| Crystal | Space group | Case | Theory | net magnetization [μ_B/atom] |
|---|---|---|---|---|
| Sr2CuCrO3S | Pmmn | spins 90° spiral | PBEsol | 0.00 |
| UPb3 | P4/mmm | - | r2SCAN | 0.00 |